* V2NbCN2 (Amm2): LDA (remark: doubtful: it includes the strain energy of another functional's geometry) formation energy -1.0 eV per atom
* Ru2Co2Zn2SiGe (No. 115), 1 + 1 superlattice: r²SCAN density of states within about 0.4 eV of the Fermi level 0.378 states/eV per atom
* Ga2Al2SiCO2 (No. 156), 2 + 2 superlattice: MACE-MPA-0 (machine-learned potential) (remark: doubtful: it relaxed to a cell whose proportions differ from the given one's by over 8%) formation energy -0.7 eV per atom
* Ru4Zn2SnGe (No. 123), 1 + 1 superlattice: r²SCAN formation energy 0.0 eV per atom
* MgVAs2 (P63/mmc): revPBE magnetic moment 0.2 μB per atom
* MoWGe2Si2 (No. 38), 1 + 1 superlattice: PBEsol volume 14 Å³ per atom
* TaNbAsP (Pmm2), 1 + 1 superlattice: PBE formation energy -0.8 eV per atom
* NaLiMgGeO4 (No. 12), 2 + 2 superlattice: revPBE+D3(BJ) (remark: doubtful: it includes the strain energy of another functional's geometry) formation energy -2.1 eV per atom
* BP, two-dimensional crystal, two layers, turned 180°, B over a hollow: HSE06 ionization energy 5.0 eV
* B2 RbCl: r2SCAN+D3(BJ) longitudinal speed of sound in a polycrystal 3.467 km/s, transverse speed of sound in a polycrystal 2.019 km/s, elastic Debye temperature 215.6 K; vs experiment: RbCl (NaCl structure, Fm-3m): Debye temperature 168.8 K (0 K, from elastic constants, low-temperature limit); RbCl (rock salt, Fm-3m): longitudinal speed of sound 3.056 km/s (295 K, Hill average from single-crystal stiffnesses, ultrasonic pulse), transverse speed of sound 1.658 km/s (298 K, Hill average of single-crystal elastic constants, ultrasonic pulse)
* Hf2SnSiO8 (No. 2), 1 + 1 superlattice: PBE volume 11 Å³ per atom
* GaSe, two-dimensional crystal, two layers, parallel, Se over Ga: rev-vdW-DF2 ionization energy 5.7 eV
* Bi2Se2Te, two-dimensional crystal, two layers, parallel, Se over Se: PBE+D3(BJ) ionization energy 5.6 eV
* Co3Ni (No. 44): LDA (remark: doubtful: it includes the strain energy of another functional's geometry) formation energy 0.0 eV per atom
* HfSeTe, two-dimensional crystal, two layers, turned 180°, Te over Te: PBE+D3(BJ) work function 4.8 eV
* Sn2Ge2SeSTe2 (No. 6), 2 + 2 superlattice: rev-vdW-DF2 volume 28 Å³ per atom
* HfSSe, sheet: PBEsol calculated band gap 0.6 eV
* Fe2Co2PdPtNi2 (No. 47), 2 + 2 superlattice: PBEsol volume 12 Å³ per atom
* CuAuAgIn (No. 123), 1 + 1 superlattice: PBEsol calculated band gap 0.0 eV
* Sb2Se2Te, two-dimensional crystal: SCAN (remark: doubtful: it includes the strain energy of another functional's geometry) formation energy -0.1 eV per atom
* BiSbSe2Te, two-dimensional crystal, two layers, parallel, Se over Se: LDA calculated band gap 0.6 eV
* Ag2CuAl (No. 123): r²SCAN density of states within about 0.4 eV of the Fermi level 0.268 states/eV per atom
* WSe2, sheet: rev-vdW-DF2 ionization energy 5.3 eV
* Al2Ga2P3N (No. 38), 1 + 1 superlattice: PET-OMAD-S (machine-learned potential) volume 18 Å³ per atom
* CsSnClI2 (Pmmm): PBEsol hole mass (harmonic mean over directions) 0.328 m_e
* FeCoPdPtB4 (No. 6), 1 + 1 superlattice: vdW-DF-cx calculated band gap 0.0 eV
* In4AlGaAs4Sb2 (No. 156), 2 + 2 superlattice: PET-MAD-S 1.6 (machine-learned potential) formation energy -0.3 eV per atom
* NiBr2, sheet: PBE electron affinity 5.1 eV
* ordered Cd0.5Zn0.5S (No. 156): PET-MAD-S 1.6+D3(BJ) (machine-learned potential) volume 22 Å³ per atom
* BiSbSeTe2, sheet, two layers, parallel, Te over Se: LDA calculated smallest direct gap 0.562 eV
* WS2, two-dimensional crystal: LDA (VWN) calculated smallest direct gap 1.822 eV
* IrCoSi2 (Pmc21): MACE-MPA-0 (machine-learned potential) bulk modulus 187 GPa